Calculated properties

- Sc4IrAg3 [P4/mmm, tetragonal]: PET-OMat-S (machine-learned potential) lowest optical phonon at the zone centre (negative if imaginary) 55.88 cm⁻¹
- PbCdSnS3 [P3m1, trigonal], +1.5% biaxial strain in the (0001) plane, other dimensions held: SevenNet-0 (machine-learned potential) lowest optical phonon at the zone centre (negative if imaginary) -27.36 cm⁻¹
- Ga4Se3S [Cm, monoclinic]: PET-OMAD-S+D3(BJ) (machine-learned potential) lowest optical phonon at the zone centre (negative if imaginary) 52.53 cm⁻¹
- NiP2O6 [C2/m, monoclinic]: DFT-PBEsol lowest optical phonon at the zone centre (negative if imaginary) 113.0 cm⁻¹
- rock-salt PbSe [Fm-3m], -1% biaxial strain in the (110) plane: rev-vdW-DF2 lowest optical phonon at the zone centre (negative if imaginary) 46.16 cm⁻¹
- scheelite-type YVO4 [I4_1/a, tetragonal], +2% uniaxial strain along [001]: DFT-r2SCAN lowest optical phonon at the zone centre (negative if imaginary) 147.7 cm⁻¹, mean electronic relative permittivity 4.561, long-wavelength refractive index (mean over directions) 2.136, birefringence (extraordinary less ordinary index) -0.094 [lab value: unstrained YVO4 (tetragonal, I41/amd): refractive index 2.1 (single crystal, average index), size of the birefringence 0.23 (single crystal, at 589 nm)]
- MgZnHg2SeTe3 [Pmm2, orthorhombic]: DFT-HSE06 lowest optical phonon at the zone centre (negative if imaginary) 25.76 cm⁻¹
- Ba2LuPO6 [Fm-3m, cubic]: DFT-PBEsol lowest optical phonon at the zone centre (negative if imaginary) 136.2 cm⁻¹, mean electronic relative permittivity 4.541, long-wavelength refractive index (mean over directions) 2.131, birefringence (extraordinary less ordinary index) 0.000
- ZrHf2Se4Te2 [P3m1, trigonal], on the lattice of ZrPt2Se4Te2: r2SCAN+D3(BJ) lowest optical phonon at the zone centre (negative if imaginary) 36.75 cm⁻¹
- Ba2CaZn3O3S3 [R3, rhombohedral], -4.5% biaxial strain in the (0001) plane, other dimensions held: DFT-r2SCAN lowest optical phonon at the zone centre (negative if imaginary) 65.11 cm⁻¹, mean electronic relative permittivity 4.708, long-wavelength refractive index (mean over directions) 2.170, birefringence (extraordinary less ordinary index) -0.178
- Ag4CuAu3Sb4 [I-42m, tetragonal]: MACE-MPA-0 (machine-learned potential) lowest optical phonon at the zone centre (negative if imaginary) 14.65 cm⁻¹
- Co2SbAsS2 [P2_1, monoclinic], +1% uniaxial strain along [001]: DFT-HSE06 lowest optical phonon at the zone centre (negative if imaginary) 131.9 cm⁻¹
- MgZn4SeTe4 [Imm2, orthorhombic], on the lattice of CdZn4SeTe4: DFT-PBEsol lowest optical phonon at the zone centre (negative if imaginary) 40.28 cm⁻¹
- Ni7Ge [Fm-3m, cubic]: HSE12 (remark: doubtful) lowest optical phonon at the zone centre (negative if imaginary) 130.5 cm⁻¹
- Ta2CB [P-6m2]: MACE-MPA-0 (machine-learned potential) lowest optical phonon at the zone centre (negative if imaginary) 114.1 cm⁻¹
- Sr4BaS5 [I4/mmm, tetragonal]: PET-MAD-S 1.6 (machine-learned potential) lowest optical phonon at the zone centre (negative if imaginary) 49.47 cm⁻¹, mean lattice thermal conductivity at 300 K 6.493 W/(m K), lattice thermal conductivity across the c axis at 300 K 7.300 W/(m K), mean lattice thermal conductivity at 300 K with a single isotope of each element 6.529 W/(m K)
- In5N2As2Sb [R3m, rhombohedral]: DFT-PBEsol lowest optical phonon at the zone centre (negative if imaginary) 22.60 cm⁻¹
- MgHfAu2 [Fm-3m, cubic], on the lattice of MgHfPd2: DFT-PBEsol lowest optical phonon at the zone centre (negative if imaginary) 88.74 cm⁻¹
- Li2GeSe2Te [Imm2, orthorhombic]: DFT-PBEsol lowest optical phonon at the zone centre (negative if imaginary) 48.48 cm⁻¹
- Sr3TiAl2O9 [P-3m1, trigonal], +1% biaxial strain in the (0001) plane, other dimensions held: DFT-r2SCAN lowest optical phonon at the zone centre (negative if imaginary) 127.4 cm⁻¹
- WN [P63mc]: DFT-PBEsol lowest optical phonon at the zone centre (negative if imaginary) 44.92 cm⁻¹
- Cd4LaY [F-43m]: DFT-r2SCAN lowest optical phonon at the zone centre (negative if imaginary) 60.82 cm⁻¹
- TiPt6Pd [P4/mmm, tetragonal], +1% biaxial strain in the (001) plane: EAM (force field) lowest optical phonon at the zone centre (negative if imaginary) 65.23 cm⁻¹
- Ge2SSe3 [C2]: DFT-r2SCAN lowest optical phonon at the zone centre (negative if imaginary) 57.86 cm⁻¹, mean lattice thermal conductivity at 300 K 4.085 W/(m K), mean lattice thermal conductivity at 300 K with a single isotope of each element 4.218 W/(m K)
- SrCl2 [P-3m1]: rev-vdW-DF2 lowest optical phonon at the zone centre (negative if imaginary) 159.9 cm⁻¹
- Rb3BAs2 [C2/c, monoclinic], at 1.5 GPa: PBEsol0 lowest optical phonon at the zone centre (negative if imaginary) 47.80 cm⁻¹
- ZrRhPdPt [Pmmm]: PET-OMat-S (machine-learned potential) lowest optical phonon at the zone centre (negative if imaginary) 125.9 cm⁻¹
- Ni6In5Sn [R32, rhombohedral], +0.75% shear strain between [0001] and [1-100]: DFT-PBEsol lowest optical phonon at the zone centre (negative if imaginary) 65.22 cm⁻¹
- N [P4_2/mnm, tetragonal], at 2 GPa: rVV10 lowest optical phonon at the zone centre (negative if imaginary) 76.59 cm⁻¹
- TiZrCrMo3 [R3m, rhombohedral]: HISS lowest optical phonon at the zone centre (negative if imaginary) 174.7 cm⁻¹
- CdHg3O4 [Pm, monoclinic], -2% biaxial strain in the (010) plane: PET-MAD-S 1.6+D3(BJ) (machine-learned potential) lowest optical phonon at the zone centre (negative if imaginary) -52.00 cm⁻¹
- Be2Zn2S3Se [Pm, monoclinic]: DFT-r2SCAN lowest optical phonon at the zone centre (negative if imaginary) 69.08 cm⁻¹, mean electronic relative permittivity 5.433, long-wavelength refractive index (mean over directions) 2.331